Simulation summary

Q: What does scalar-relativistic r2SCAN give for an isolated pair of neutral Mn and Sn atoms (lowest electronic state found, relative to the separate atoms) (remark: not checked against measurements)?
A: The pair potential V(r) at r = 1.3 Å is 44.98 eV, the pair potential V(r) at r = 1.4 Å is 29.44 eV, the pair potential V(r) at r = 1.5 Å is 18.89 eV, the pair potential V(r) at r = 1.6 Å is 12.00 eV, the pair potential V(r) at r = 1.8 Å is 4.108 eV and the pair potential V(r) at r = 2 Å is 0.389 eV.